Calculated properties

Q: What does r2SCAN+rVV10 give for a Xe atom (bonded to 2 F) of intact adsorbed XeF2 on bare monoclinic HfO2(-111) (coverage 0.76 per nm²) (remark: at best metastable, as a reacted form is lower)?
A: The Xe-F bond length (min) is 1.96 Å, the maximum bond distance r_max(Xe–F) is 2.10 Å and the Δz above the uppermost heavy atom of the adsorbate-free surface is 2.1 Å.